Simulation summary

Within r2SCAN+rVV10, the band of the antisymmetric Si-O stretch of O bonded to two Si (one mode per cell) at the reacting site before the step O-SiMe3* + ZrCl4 → O-ZrCl3* + SiMe3Cl (earlier: SiMe3(NMe2) binds at O-H and loses NMe2 as HNMe2) on α-cristobalite SiO2(101) with 4.9 single silanols per nm² (1.6 nm² cell) (remark: not checked against measurements) is found to have an infrared intensity per cell for polarization perpendicular to the surface of 350 km/mol. Within GGA-PBEsol, the band of the antisymmetric Mo-F stretch of F bonded to Hf and Mo (one mode per cell) at the reacting site after the step MoF6 → MoF5* + F* on adsorbate-free monoclinic HfO$_{2}$(-111) (1.3 nm² cell) (remark: not checked against measurements; other bonds also changed, which the equation doesn't show; the product may have lower forms; less sure, as it couples to atoms that were held; rough, from few k-points) is found to have an infrared band strength per cell, summed over the two in-plane axes of 91 km/mol. The band of the antisymmetric deformation of CH3 bonded to three Ru (4 modes per cell) at the reacting site before the step AlMe2* → AlMe* + Me* (earlier: AlMe3 monomer dissociates at its bond to Me) on clean Ru(0001) surface (1.0 nm² cell) was studied in r2SCAN+rVV10 (remark: not checked against measurements; one Me had left the Al atom beforehand, which the equation doesn't show; other bonds also changed, which the equation doesn't show), where its infrared intensity per cell for polarization perpendicular to the surface equals 0.0 km/mol. The band of the Si-O stretch of OH bonded to Si (2 modes per cell) at the reacting site before the step O-H* + MoO2Cl2 → O-MoO2Cl* + HCl on Si(100)-(2×1) with 0.5 ML OH and 0.5 ML H (one of each on every dimer, OH all on one side of the row) (1.2 nm² cell) was studied in r2SCAN+rVV10 (remark: not checked against measurements), where its infrared intensity per cell for polarization perpendicular to the surface equals 130 km/mol. Within GGA-PBEsol, the band of the bend of CH bonded to two C and Ru (mixed with the C-C stretch of CH bonded to two C and Ru; the 3rd highest in wavenumber of 4 such; 3 modes per cell) at the reacting site after the step N-H* + Ru(EtCp)(dmpd) → N-Ru(EtCp)* + Hdmpd (dmpd = 2,4-dimethylpentadienyl) on β-Si3N4(0001) with 6.0 NH2 and 6.0 NH per nm² (1.5 nm² cell) (remark: not checked against measurements; the product may have lower forms; rough, from few k-points) is found to have an infrared band strength per cell, summed over the two in-plane axes of 140 km/mol. Within r2SCAN+rVV10, the band of the symmetric Mo-O stretch of O bonded to three Mo (8 modes per cell) on Mo(110), with half a layer of O in threefold hollows (2×1) (1.1 nm² cell) (remark: not checked against measurements) is found to have an infrared intensity per cell for polarization perpendicular to the surface of 41 km/mol.